DFT results

- NiAl(110) (clean surface), Cr atom (bonded to 6 C) of intact adsorbed Cr(CO)6, coverage 1.08 per nm²: PBEsol ΔSCF on r2SCAN+rVV10 geometries (remark: not checked against measurements; at best metastable, as a reacted form is lower; less sure for a transition metal in a compound) Cr 2p3/2 BE shift from Cr with 6 bonded C neighbors in Cr(CO)₆ vapor (WF of the adsorbate-free surface added) -1.96 eV
- clean Ir(111), Cr atom (in C4CrO4; bonded to 4 C, and to 3 Ir of the surface) of reacted Cr(CO)6 (split into C4CrO4 (on Ir) and 2 × CO (on Ir)), coverage 0.98 per nm²: PBEsol ΔSCF on r2SCAN+rVV10 geometries (remark: not checked against measurements; other products may be lower; less sure for a transition metal in a compound) Cr 2p3/2 BE shift from Cr with 6 bonded C neighbors in Cr(CO)₆ vapor (WF of the adsorbate-free surface added) -2.25 eV
- bare Ru(0001), Cr atom (in C4CrO4; bonded to 4 C, and to 3 Ru of the surface) of reacted Cr(CO)6 (split into C4CrO4 (on Ru) and 2 × CO (on Ru)), coverage 0.99 per nm²: RPBE ΔSCF on r2SCAN+rVV10 geometries (remark: not checked against measurements; other products may be lower; less sure for a transition metal in a compound) Cr 2p3/2 BE shift from Cr with 6 bonded C neighbors in Cr(CO)₆ vapor (WF of the adsorbate-free surface added) -2.98 eV